DFT results

We ran r²SCAN with half a core hole on an O atom (of a hydroxyl; neighbours Zn at 2.12 Å (which has 4 O), Zn at 2.13 Å (4 O), In at 2.21 Å (6 O); H at 0.996 Å; 1.0 Å from the defect) at interstitial H (charge +1; as a hydroxyl; nearest metals Zn at 2.5 Å, In at 2.6 Å, Zn at 2.6 Å, In at 2.8 Å and In at 3.0 Å) in amorphous InGaZnO4 of low density (4.75 g/cm³) (remark: such values missed their lab check; a learned potential made the glass) and found that its O K-edge absorption onset shift relative to the same atom without the defect is 1.75 eV and its defect-induced shift of the same atom's O K-edge absorption centroid is 1.60 eV.